First-principles data

Mg$_3$HgS$_3$Se (Cm, no. 8)
functional: DFT (PBEsol)
transverse sound velocity v$_t$ of the polycrystalline aggregate: 2.038 km/s
Debye temperature from elastic constants: 236.9 K

Ti$_2$AgAl$_3$ (R$\bar{3}$m, no. 166)
functional: HSE06 hybrid DFT
transverse sound velocity v$_t$ of the polycrystalline aggregate: 4.041 km/s
Debye temperature from elastic constants: 525.8 K